First-principles data

| Formula | Symmetry | Theory | Remark | Formation energy per atom [eV/atom] |
|---|---|---|---|---|
| PtNi2 | Immm, no. 71 | PBEsol | - | -0.06 |
| TaSnTe4 | P-6m2, no. 187 | r2SCAN+rVV10 | doubtful: it includes the strain energy of another functional's geometry | -0.13 |
| ordered BaZr0.5Hf0.5O3 | P4/mmm, no. 123 | PBE | - | -3.36 |
| GeBiSb3Te7 | P3m1 | LDA | - | -0.14 |